First-principles data

According to r²SCAN+SOC, Mo2Ta6Hf (C2/m) (remark: doubtful: it includes the strain energy of another functional's geometry) has a heat of formation of -0.09 eV per atom.